{"compound": "rubidium cadmium bromide", "space_group": "#62", "system": "temp. 300 K", "method": "r²SCAN+rVV10", "single-grain lattice thermal conductivity κl (a axis, 100 nm grain) [W m-1 K-1]": 0.50, "κL along b in a single 100 nm grain [W m-1 K-1]": 0.86, "grain-interior phonon thermal conductivity parallel to c at 100 nm grain size [W m-1 K-1]": 0.41}
{"compound": "BaGeSe2", "space_group": "#26", "system": "temp. 600 K", "method": "r²SCAN+rVV10", "single-grain lattice thermal conductivity κl (a axis, 100 nm grain) [W m-1 K-1]": 1.1, "κL along b in a single 100 nm grain [W m-1 K-1]": 0.78, "grain-interior phonon thermal conductivity parallel to c at 100 nm grain size [W m-1 K-1]": 0.72}
{"compound": "ScGeTaO6", "space_group": "#102", "system": "temp. 600 K", "method": "DFT-r2SCAN", "single-grain lattice thermal conductivity κl (a axis, 100 nm grain) [W m-1 K-1]": 4.3, "κL along b in a single 100 nm grain [W m-1 K-1]": 4.3, "grain-interior phonon thermal conductivity parallel to c at 100 nm grain size [W m-1 K-1]": 3.4}
{"compound": "zirconium nickel aluminum antimonide (Zr2Ni2AlSb)", "space_group": "#122", "system": "temp. 600 K", "method": "DFT-r2SCAN", "single-grain lattice thermal conductivity κl (a axis, 100 nm grain) [W m-1 K-1]": 4.4, "κL along b in a single 100 nm grain [W m-1 K-1]": 4.4, "grain-interior phonon thermal conductivity parallel to c at 100 nm grain size [W m-1 K-1]": 4.0}